DFT results

formula, symmetry, system, theory, remark, result, observed
BaGa2O4, Cc, -, MACE-MPA-0 (machine-learned potential), -, ΔE_f -2.37 eV per atom, -
SnSSe, P63mc, +1.6% biaxial strain in the (0001) plane, PET-OMat-S+D3(BJ) (machine-learned potential), -, strain energy 4.640 meV atom⁻¹; ⟨σ_∥⟩ (tension positive) 1.722 GPa, -
HfSiSe, P4/nmm, -2% biaxial strain in the (001) plane, r2SCAN, doubtful: it relaxed to a cell whose proportions differ from the given one's by over 8%; without LO-TO splitting, top zone-centre optical mode 332 cm-1, -
SiGe, "R-3m, rhombohedral", (11-20) in-plane biaxial strain of -1.5%, PBEsol, -, strain energy 5.767 meV atom⁻¹; ⟨σ_∥⟩ (tension positive) -2.856 GPa, -
HfZr2Nb2C2N3, "Imm2, orthorhombic", uniaxial strain ∥ [100]: +2.4%, PBEsol, -, calculated band gap 0.00 eV, -
Sn2SiC3, "Cm, monoclinic", -, PW91, doubtful: it includes the strain energy of another functional's geometry, ΔE_f 0.53 eV per atom, -
SiHfCN, "P4/mmm, tetragonal", -, MACE-MPA-0 (machine-learned potential), -, bulk elastic modulus 241 GPa, -
Mo6CoIr, Pm-3, +0.75% biaxial strain in the (111) plane, PW91, -, net magnetic moment μ 0.22 Bohr magnetons per atom, -
Sn3SiC2, "P3m1, trigonal", -, rVV10, -, atomic volume 19.8 Å3/atom, -
t-hafnia, -, shear strain of +3% between the [100] and [001] directions, PET-OMAD-S (machine-learned potential), -, strain energy 0.828 meV atom⁻¹; σ_shear 0.795 GPa, -
V3Ni, "Pm-3n, cubic", in the unit cell of V3Pt, PBEsol, -, calculated band gap 0.00 eV, "unstrained V3Ni (A15, Pm-3n): band gap 0 eV (a metal, no gap)"
S, P3121, -, LAK, doubtful: it relaxed to a cell whose proportions differ from the given one's by over 8%; without LO-TO splitting, top zone-centre optical mode 495 cm-1, "S (orthorhombic (rhombic), Fddd): highest zone-centre phonon 473 cm⁻¹ (polycrystal, 300 K, Raman-active Ag internal mode, Raman scattering)"
AuAgPdSn, "P3m1, trigonal", -, SevenNet-l3i5 (machine-learned potential), -, elastic stiffness coefficient c11 58.22 GPa; elastic stiffness coefficient c12 97.72 GPa; elastic stiffness coefficient c13 64.41 GPa; elastic stiffness coefficient c33 144.1 GPa; elastic stiffness coefficient c44 23.59 GPa, -
Ti5Si3, P63/mcm, -, rSCAN, -, DOS within ~0.4 eV of E_F 0.591 states/eV per atom, -
GdHgPb, "P6_3/mmc, hexagonal", -, PBE, -, calculated band gap 0.00 eV, -
HfAg5Sn2, "Pmm2, orthorhombic", (100) in-plane biaxial strain of +2%, PBEsol, -, DOS within ~0.2 eV of E_F 0.422 states/eV per atom; strain energy 6.694 meV atom⁻¹; ⟨σ_∥⟩ (tension positive) 2.734 GPa, -